First-principles data

We ran HSE06 on N at the O site near the SiO2-on-Al0.25Ga0.75N polar-face interfaces (1.3 Å into the amorphous SiO2 from interface 1, the metal face, (0001), of Al0.25Ga0.75N against SiO2, at a site bonded to 1 Ga + 2 Si) (remark: one site in one model; this method missed its lab check) and found that its vertical level above valence band of Al0.25Ga0.75N (charge 0 to -1) is 2.84 eV, its relaxation energy after the vertical transition (charge 0 to -1) is 1.20 eV, its vertical level above valence band of Al0.25Ga0.75N (charge -1 to 0) is 0.61 eV, its relaxation energy after the vertical transition (charge -1 to 0) is 1.04 eV and its mass-weighted displacement ΔQ between the charge states (0/-1) is 2.2 amu^½ Å.